Simulation summary

crystal; symmetry; system; method; remark; result
YNi3; C2/m; Lu atom occupying an Y lattice site (16-fold site), 1/9 substitution; PBEsol; -; "average DOS within approximately ±0.4 eV of the Fermi level 0.994 states/eV per atom; spin polarization around the Fermi energy -6.41 %; maximum spin magnetic moment on a single atom 0.091 Bohr magnetons"
CdSnSCl2; Cmcm; sheet, thickness of 2 layers; rVV10; -; E_vac − E_VBM 5.86 eV
Mo5Ag(100); C2/m; d_slab = 7.7 Å; PBEsol; -; average DOS within approximately ±0.2 eV of the Fermi level 0.857 states/eV per atom
Zr4Au4Al3Ga; P-43m; -; r²SCAN+D3(BJ)-ATM; doubtful; static k value 22.6